Computed values

[PET-MAD-S 1.6 (machine-learned potential)] cubic LiMgPtBi (space group F-43m): longitudinal sound speed in the polycrystalline material = 3.107 km s⁻¹, polycrystalline shear wave velocity = 1.346 km s⁻¹, Debye characteristic temperature from elastic data = 171.4 K
[GGA-PBEsol] monoclinic W2MoC3 (space group Cm): longitudinal sound speed in the polycrystalline material = 7.575 km s⁻¹, polycrystalline shear wave velocity = 4.579 km s⁻¹, Debye characteristic temperature from elastic data = 693.8 K
[GGA-PBEsol] orthorhombic GaAl2PSb2 (space group Imm2): longitudinal sound speed in the polycrystalline material = 4.991 km s⁻¹, polycrystalline shear wave velocity = 2.825 km s⁻¹, Debye characteristic temperature from elastic data = 316.5 K
[GGA-PBEsol] AuGeSb (space group P213): longitudinal sound speed in the polycrystalline material = 3.637 km s⁻¹, polycrystalline shear wave velocity = 1.727 km s⁻¹, Debye characteristic temperature from elastic data = 207.1 K
[GGA-PBEsol] monoclinic YTl2BiSe2S2 (space group P2/m): longitudinal sound speed in the polycrystalline material = 3.346 km s⁻¹, polycrystalline shear wave velocity = 1.869 km s⁻¹, Debye characteristic temperature from elastic data = 206.2 K
[PET-MAD-S 1.6 (machine-learned potential)] cubic NaYOsH6 (space group F-43m): longitudinal sound speed in the polycrystalline material = 4.616 km s⁻¹, polycrystalline shear wave velocity = 2.684 km s⁻¹, Debye characteristic temperature from elastic data = 415.2 K
[GGA-PBEsol] rhombohedral RbZnCdBO3Cl2 (space group R3): longitudinal sound speed in the polycrystalline material = 3.674 km s⁻¹, polycrystalline shear wave velocity = 1.864 km s⁻¹, Debye characteristic temperature from elastic data = 218.4 K
[GGA-PBEsol] orthorhombic Nb3WMo6 (space group Amm2) (remark: doubtful: it relaxed to a cell whose proportions differ from the given one's by over 8%): longitudinal sound speed in the polycrystalline material = 6.134 km s⁻¹, polycrystalline shear wave velocity = 3.239 km s⁻¹, Debye characteristic temperature from elastic data = 428.4 K
[GGA-PBEsol] LiGaSeS (space group I212121): longitudinal sound speed in the polycrystalline material = 4.321 km s⁻¹, polycrystalline shear wave velocity = 2.308 km s⁻¹, Debye characteristic temperature from elastic data = 277.1 K
[r2SCAN meta-GGA] InAl5P6 (space group C222): longitudinal sound speed in the polycrystalline material = 7.322 km s⁻¹, polycrystalline shear wave velocity = 4.145 km s⁻¹, Debye characteristic temperature from elastic data = 495.5 K
[GGA-PBEsol] Mg4Te3O (space group P-43m): longitudinal sound speed in the polycrystalline material = 4.111 km s⁻¹, polycrystalline shear wave velocity = 1.874 km s⁻¹, Debye characteristic temperature from elastic data = 212.2 K
[GGA-PBEsol] rhombohedral ZnCdSn2O6 (space group R3): longitudinal sound speed in the polycrystalline material = 6.175 km s⁻¹, polycrystalline shear wave velocity = 3.207 km s⁻¹, Debye characteristic temperature from elastic data = 468.3 K
[GGA-PBEsol] monoclinic MnFe2Ni3 (space group P2/m): longitudinal sound speed in the polycrystalline material = 5.939 km s⁻¹, polycrystalline shear wave velocity = 3.397 km s⁻¹, Debye characteristic temperature from elastic data = 509.0 K
[MACE-MPA-0 (machine-learned potential)] cubic MgTiZn2 (space group Fm-3m): longitudinal sound speed in the polycrystalline material = 5.357 km s⁻¹, polycrystalline shear wave velocity = 3.268 km s⁻¹, Debye characteristic temperature from elastic data = 427.9 K
[GGA-PBEsol] monoclinic La4Rh4AgAu (space group C2/m): longitudinal sound speed in the polycrystalline material = 3.335 km s⁻¹, polycrystalline shear wave velocity = 1.403 km s⁻¹, Debye characteristic temperature from elastic data = 167.2 K
[GGA-PBEsol] rhombohedral Mg2TiGeO6 (space group R3): longitudinal sound speed in the polycrystalline material = 8.197 km s⁻¹, polycrystalline shear wave velocity = 4.522 km s⁻¹, Debye characteristic temperature from elastic data = 696.4 K
[GGA-PBEsol] orthorhombic InGa3Al2P6 (space group Pmm2): longitudinal sound speed in the polycrystalline material = 6.223 km s⁻¹, polycrystalline shear wave velocity = 3.532 km s⁻¹, Debye characteristic temperature from elastic data = 423.5 K
[MACE-MPA-0 (machine-learned potential)] cubic ZrPtCuAl (space group F-43m): longitudinal sound speed in the polycrystalline material = 4.518 km s⁻¹, polycrystalline shear wave velocity = 1.805 km s⁻¹, Debye characteristic temperature from elastic data = 240.8 K
[r2SCAN meta-GGA] trigonal TiNb2Ir9 (space group P-3m1): longitudinal sound speed in the polycrystalline material = 5.796 km s⁻¹, polycrystalline shear wave velocity = 3.407 km s⁻¹, Debye characteristic temperature from elastic data = 459.0 K
[GGA-PBEsol] rhombohedral Rb2I2Br3Cl (space group R3m): longitudinal sound speed in the polycrystalline material = 1.967 km s⁻¹, polycrystalline shear wave velocity = 0.987 km s⁻¹, Debye characteristic temperature from elastic data = 100.2 K
[PET-OMAD-S+D3(BJ) (machine-learned potential)] HfOsIrAl (space group F-43m): longitudinal sound speed in the polycrystalline material = 4.981 km s⁻¹, polycrystalline shear wave velocity = 2.746 km s⁻¹, Debye characteristic temperature from elastic data = 370.9 K
[GGA-PBEsol] Mg4TiSiO8 (space group F-43m): longitudinal sound speed in the polycrystalline material = 9.102 km s⁻¹, polycrystalline shear wave velocity = 5.134 km s⁻¹, Debye characteristic temperature from elastic data = 789.8 K
[GGA-PBEsol] TiGeSi2O8 (space group Immm): longitudinal sound speed in the polycrystalline material = 9.862 km s⁻¹, polycrystalline shear wave velocity = 5.675 km s⁻¹, Debye characteristic temperature from elastic data = 906.4 K
[MACE-MPA-0 (machine-learned potential)] Ta6AlGa (space group Pm-3): longitudinal sound speed in the polycrystalline material = 4.026 km s⁻¹, polycrystalline shear wave velocity = 2.285 km s⁻¹, Debye characteristic temperature from elastic data = 294.0 K